{"formula": "(0001) face of GaN with three quarters of its outermost gallium atoms bound to NH2 and the remainder to NH3", "case": "surface Ga atom (bonded to 4 N; 1.9 Å below the surface's top heavy atom; one of 12 alike)", "xc": "r2SCAN+rVV10", "remark": "the slab has an unscreened polarization field", "min. Ga-N bond distance [Å]": 1.92, "longest Ga-N bond distance [Å]": 1.95}